Simulation summary

With LAK on r2SCAN geometries, we obtain for an In atom (neighbours O at 2.07, 2.08, 2.09, 2.16 and 2.57 Å; nearest metal Zn at 3.03 Å; 3.21 Å from the defect) at interstitial H (charge +1; as a hydroxyl; nearest metals Ga at 2.3 Å, Ga at 2.5 Å, In at 3.2 Å, Ga at 3.4 Å and In at 3.5 Å) in a-InGaZnO$_{4}$ obtained at a quenching rate of 270 K ps⁻¹ (remark: such values missed their lab check, which had only other elements; a learned potential made the glass; includes a lasting rearrangement of the glass) a ¹¹⁵In quadrupolar coupling constant C_Q of 313 MHz and a η (EFG) of 0.62.